AuBiS2 [P3m1] by PET-OMAD-S (machine-learned potential) -> formation enthalpy 0.01 eV/atom
LaRhSn [P-62m] by MS2 (remark: doubtful: it includes the strain energy of another functional's geometry) -> formation enthalpy -0.94 eV/atom
α-NiS, initial space group P-3m1 by RPBE (remark: doubtful: it includes the strain energy of another functional's geometry) -> formation enthalpy -0.18 eV/atom [lab value: formation enthalpy = -92.8 kJ/mol (NiAs type, 298 K)]
Sn2Ge3Si3 [R3m] by LDA -> formation enthalpy 0.10 eV/atom